Calculated properties

DFT-r2SCAN predicts that Cu2MnTiS4 (space group Fmm2) has a bulk modulus B of 79 GPa. DFT-r2SCAN gives ordered Ba0.5Sr0.5SnSe2 (space group P2/m) a bulk modulus B of 47 GPa. DFT-PBEsol predicts that TaMo2BC (space group Pmc21) has a bulk modulus B of 302 GPa. DFT-PBEsol predicts that V3PdN (space group Pm-3m) has a bulk modulus B of 253 GPa. DFT-HSE06 gives ScPS2Se2 (space group P1) a bulk modulus B of 25 GPa. DFT-PBEsol predicts that CaAs4 (space group P21/c) has a bulk modulus B of 41 GPa. DFT-PBEsol gives Re5Fe3 (space group Cmmm) a bulk modulus B of 361 GPa. DFT-r2SCAN gives ZnAl4As4Te (space group R3m) a bulk modulus B of 70 GPa. MACE-MPA-0 (machine-learned potential) gives Mn3AuN (space group P-4m2) a bulk modulus B of 126 GPa. MACE-MPA-0 (machine-learned potential) gives Pd8HgGe2 (space group C2/m) a bulk modulus B of 121 GPa. DFT-PBEsol predicts that ordered In0.75Al0.25P0.5Sb0.5 (space group Amm2) has a bulk modulus B of 56 GPa. PET-OMat-S+D3(BJ) (machine-learned potential) predicts that wurtzite InAs has a bulk modulus B of 53 GPa. As measured, InAs (F-43m) has a bulk modulus of 58 GPa (300 K). PET-OMat-S (machine-learned potential) gives Zn2GeSiN4 (space group I-42m) a bulk modulus B of 179 GPa. DFT-r2SCAN gives rock salt YP (space group Fm-3m) a bulk modulus B of 90 GPa. DFT-PBEsol predicts that Y3ZrAs4 (space group Cmmm) has a bulk modulus B of 94 GPa. DFT-PBEsol gives Nb5IrGa2 (space group I4/mmm) a bulk modulus B of 195 GPa.